| Compound | Symmetry | System | Method | Calculated smallest direct gap [eV] |
|---|---|---|---|---|
| zinc metasilicate ilmenite (112̄0) surface | - | 9.5 Å thick | PBEsol | 2.991 |
| Ga₂BAs₂Sb (100) surface | Imm2, No. 44 | 5.8 Å thick | HSE06 | 1.017 |